Computed values

Within LDA, Ge3Ta5C5Sn3 [P3m1] is found to have an electronic density of states near the Fermi level (within about 0.4 eV) of 0.546 states/eV per atom. Within rev-vdW-DF2, Mo4S5SeTe2 [P3m1] (at 2 GPa) is found to have an electronic density of states near the Fermi level (within about 0.4 eV) of 0.103 states/eV per atom.